Simulation summary

compound, system, method, remark, result
clean Pd(110) surface after uptake of 2.3 Cl atoms/nm², "reaction Cl(g) → Cl(surface), 0.86 nm² cell", RPBE//r²SCAN+rVV10, r2SCAN+rVV10 missed its lab check; its electronic state is in doubt; r2SCAN+rVV10's magnetism here may be an artefact, mean ΔE_rxn from zero up to this coverage -2.80 eV
initially clean TiN(100) after adsorption of 16.8 H atoms per nm², "reaction H(g) → H(surface), 0.71 nm² cell", rev-vdW-DF2//r²SCAN+rVV10, "not checked against measurements; a rebuilt layer, which a real surface needn't reach", mean ΔE_rxn from zero up to this coverage -2.38 eV
"Si₀.₅Ge₀.₅(100)-(2×1), initially with one H on each dimer atom, in which 1.6 H per nm² have been swapped for Cl", "reaction H(surface) + 1/2 Cl2(g) → Cl(surface) + 1/2 H2(g), 1.23 nm² cell", HSE06//r²SCAN+rVV10, r2SCAN+rVV10 missed its lab check on metals; one random arrangement of the alloy, mean ΔE_rxn from zero up to this coverage -1.65 eV
rearranged OH-terminated amorphous SiO₂ after adsorption of 1.4 HCl/nm², "reaction HCl(g) → HCl(surface, split or whole), 1.45 nm² cell", RPA@PBEsol//r²SCAN+rVV10, "not checked against measurements; a rebuilt layer, which a real surface needn't reach; one patch of a glass that a learned potential made", mean ΔE_rxn from zero up to this coverage -0.49 eV
clean Ir(111) surface after uptake of 3.9 H atoms/nm², "reaction H(g) → H(surface), 0.76 nm² cell", RPBE//r²SCAN+rVV10, r2SCAN+rVV10 missed its lab check, mean ΔE_rxn from zero up to this coverage -2.68 eV
NH₂/NH-terminated a-Si₃N₄ after NH₂ → Br exchange at 3.4 sites/nm² (rearranged structure), "reaction NH2(surface) + 1/2 Br2(g) → Br(surface) + 1/2 N2(g) + H2(g), 1.16 nm² cell", RPBE//r²SCAN+rVV10, "not checked against measurements; a rebuilt layer, which a real surface needn't reach; its edge-sharing tetrahedra may be unusually reactive; one patch of a glass that a learned potential made", mean ΔE_rxn from zero up to this coverage -0.03 eV
clean Al(100) surface after uptake of 6.3 H atoms/nm², "reaction 1/2 H2(g) → H(surface), 1.27 nm² cell", rev-vdW-DF2//r²SCAN+rVV10, r2SCAN+rVV10 missed its lab check, mean ΔE_rxn from zero up to this coverage 0.03 eV; interval-averaged reaction energy (coverage from 3.1/nm² to the current coverage) 0.02 eV
clean Cu(111) surface after uptake of 9.1 O atoms/nm², "reaction O(g) → O(surface), 0.66 nm² cell", r²SCAN+rVV10, "this method missed its lab check; a rebuilt layer, which a real surface needn't reach", mean ΔE_rxn from zero up to this coverage -4.54 eV
clean Rh(100) surface after uptake of 0.9 O atoms/nm², "reaction O(g) → O(surface), 1.15 nm² cell", RPBE//r²SCAN+rVV10, r2SCAN+rVV10 missed its lab check, mean ΔE_rxn from zero up to this coverage -4.59 eV
"AlN(0001), with NH2 on three in four of the top Al atoms and NH3 on the rest, after replacing 6.0 NH2 per nm² by Br", "reaction NH2(surface) + 1/2 Br2(g) → Br(surface) + 1/2 N2(g) + H2(g), 1.00 nm² cell", r²SCAN+rVV10, "not checked against measurements; a rebuilt layer, which a real surface needn't reach; the polar slab has an unscreened field", mean ΔE_rxn from zero up to this coverage -0.19 eV
"Si(100)-p(2×2) + 6.8 HF/nm², adsorbed on the bare buckled-dimer surface", "reaction HF(g) → HF(surface, split or whole), 1.18 nm² cell", HSE06//r²SCAN+rVV10, "r2SCAN+rVV10 missed its lab check on metals; a rebuilt layer, which a real surface needn't reach", mean ΔE_rxn from zero up to this coverage -2.20 eV; interval-averaged reaction energy (coverage from 5.1/nm² to the current coverage) -1.43 eV
otherwise bare amorphous HfO₂ slab carrying 7.5 adsorbed HBr per nm², "reaction HBr(g) → HBr(surface, split or whole), 1.20 nm² cell", RPBE//r²SCAN+rVV10, "not checked against measurements; a rebuilt layer, which a real surface needn't reach; one patch of a glass that a learned potential made", mean ΔE_rxn from zero up to this coverage -0.65 eV; interval-averaged reaction energy (coverage from 5.0/nm² to the current coverage) -0.30 eV
monolayer MoS₂ with 0.7 × 10¹⁴ cm⁻² of adsorbed oxygen, "reaction 1/2 O2(g) → O(surface), 1.40 nm² cell", RPBE//r²SCAN+rVV10, not checked against measurements, mean ΔE_rxn from zero up to this coverage -0.26 eV
initially clean α-Al₂O₃(0001) surface with 0.7 O atoms per nm² each replaced by 2 F, "reaction O(surface) + F2(g) → 2 F(surface) + 1/2 O2(g), 1.37 nm² cell", HSE06//r²SCAN+rVV10, not checked against measurements, mean ΔE_rxn from zero up to this coverage -5.63 eV
clean Mo(110) surface after uptake of 14.3 Cl atoms/nm², "reaction Cl(g) → Cl(surface), 0.84 nm² cell", rev-vdW-DF2//r²SCAN+rVV10, "r2SCAN+rVV10 missed its lab check; a rebuilt layer, which a real surface needn't reach", mean ΔE_rxn from zero up to this coverage -3.48 eV
"initially bare m-ZrO₂(-111) at an oxygen replacement density of 5.3 nm⁻², with 2 Br taking the place of each O", "reaction O(surface) + Br2(g) → 2 Br(surface) + 1/2 O2(g), 1.33 nm² cell", HSE06//r²SCAN+rVV10, "not checked against measurements; a rebuilt layer, which a real surface needn't reach", mean ΔE_rxn from zero up to this coverage 0.82 eV
"Cl-substituted bixbyite Y₂O₃(111) (initially bare, 4.6 O nm⁻² replaced, 2 Cl for each)", "reaction O(surface) + Cl2(g) → 2 Cl(surface) + 1/2 O2(g), 1.94 nm² cell", RPBE//r²SCAN+rVV10, "not checked against measurements; a rebuilt layer, which a real surface needn't reach", mean ΔE_rxn from zero up to this coverage -1.14 eV
"initially bare anatase TiO2(101), after replacing 7.8 O per nm² by 2 F each", "reaction O(surface) + F2(g) → 2 F(surface) + 1/2 O2(g), 1.16 nm² cell", r²SCAN+rVV10, "not checked against measurements; a rebuilt layer, which a real surface needn't reach", mean ΔE_rxn from zero up to this coverage -4.44 eV
initially clean NiAl(110) after adsorption of 17.3 N atoms per nm², "reaction 1/2 N2(g) → N(surface), 0.92 nm² cell", r²SCAN+rVV10, "this method missed its lab check; a rebuilt layer, which a real surface needn't reach", mean ΔE_rxn from zero up to this coverage -0.59 eV; interval-averaged reaction energy (coverage from 13.0/nm² to the current coverage) -0.42 eV
restructured clean β-Ga₂O₃(010) after a surface uptake of 2.9 HF nm⁻², "reaction HF(g) → HF(surface, split or whole), 1.37 nm² cell", HSE06//r²SCAN+rVV10, "not checked against measurements; a rebuilt layer, which a real surface needn't reach", mean ΔE_rxn from zero up to this coverage -2.00 eV; interval-averaged reaction energy (coverage from 0.7/nm² to the current coverage) -1.92 eV
"Ge(100)-p(2×2) + 1.6 HCl/nm², adsorbed on the bare buckled-dimer surface", "reaction HCl(g) → HCl(surface, split or whole), 1.28 nm² cell", r²SCAN+rVV10, this method missed its lab check on metals, mean ΔE_rxn from zero up to this coverage -1.97 eV; interval-averaged reaction energy (coverage from 0.8/nm² to the current coverage) -2.00 eV
"initially bare bixbyite In2O3(111), after replacing 6.8 O per nm² by 2 Br each", "reaction O(surface) + Br2(g) → 2 Br(surface) + 1/2 O2(g), 1.78 nm² cell", RPBE//r²SCAN+rVV10, "not checked against measurements; a rebuilt layer, which a real surface needn't reach", mean ΔE_rxn from zero up to this coverage 0.13 eV
"initially bare (10-10) surface of wurtzite ZnO, with 6.0 nm⁻² O each replaced by 2 Cl", "reaction O(surface) + 2 HCl(g) → 2 Cl(surface) + H2O(g), 1.34 nm² cell", HSE06//r²SCAN+rVV10, not checked against measurements, mean ΔE_rxn from zero up to this coverage -2.11 eV; interval-averaged reaction energy (coverage from 4.5/nm² to the current coverage) -1.92 eV
initially clean InP(110) after adsorption of 8.2 F atoms per nm², "reaction 1/2 F2(g) → F(surface), 1.47 nm² cell", RPBE//r²SCAN+rVV10, "r2SCAN+rVV10 missed its lab check on metals; a rebuilt layer, which a real surface needn't reach", mean ΔE_rxn from zero up to this coverage -3.08 eV; interval-averaged reaction energy (coverage from 5.4/nm² to the current coverage) -3.21 eV